Simulation summary

| Compound | Symmetry | Functional | Remark | ΔE_mix vs. Pmm2 Cd2HgZnSe3S and Pmm2 Cd2HgZnTe3S [meV/atom] |
|---|---|---|---|---|
| orthorhombic Cd2HgZnTe2SeS | Pmm2, No. 25 | DFT (LDA) | doubtful: it includes the strain energy of another functional's geometry | 17.14 |